First-principles data

Ni₉Al₃C [P4/mmm], +2.4% biaxial strain parallel to (001), zero out-of-plane strain
functional: PET-OMat-S (machine-learned potential)
total energy per atom referenced to zero strain: 15.64 meV/atom
direction-averaged in-plane stress σip (positive for tension): 8.913 GPa

Hf [P6/mmm]
functional: DFT (PBEsol)
DOS near EF (about ±0.2 eV): 0.804 states/eV per atom
Fermi-surface average of vF: 3.544 10⁵ m/s

ordered In₀.₅Ga₀.₅Se [R3m]
functional: GW (G0W0@PBE)
calculated bandgap: 1.1 eV

ScGa₄Al₃N₈ [Pm]
functional: DFT (PBEsol)
E_f: -1.1 eV per atom

ordered Si₀.₅Ge₂.₅Sb₄ [Pm]
functional: DFT (r2SCAN)
remark: doubtful
DOS near EF (about ±0.4 eV): 0.313 states/eV per atom

KMgYN2 [P-4m2]
functional: DFT (PBEsol)
conduction-band effective mass: 0.32 m_e

AuAlO₂ [P3m1]
functional: DFT (r2SCAN)
density ρ: 8.182 g/cm3
mean nearest-neighbour (NN) spacing: 1.885 angstrom
length of lattice vector a: 2.986 angstrom

NbWC [P3m1], -1% [112̄0] uniaxial strain
functional: DFT (r2SCAN)
DOS near EF (about ±0.2 eV): 0.347 states/eV per atom
Fermi-surface average of vF: 6.662 10⁵ m/s

MgCdZnS₃ [P3m1], +1.2% equibiaxial strain in (0001)
functional: DFT (PBE)
volume per atom: 23 Å^3/atom

AlB3N3P [Imm2], at 6 GPa
functional: rev-vdW-DF2
calculated min. direct gap: 1.984 eV

tetragonal rutile vanadium dioxide
functional: DFT (PBEsol)
magnetization M: 0.3 Bohr magnetons per atom

MnIrCoNi₅ [Pmmm]
functional: SevenNet-0 (machine-learned potential)
remark: without LO-TO splitting
highest optical phonon frequency at Γ: 259 cm^-1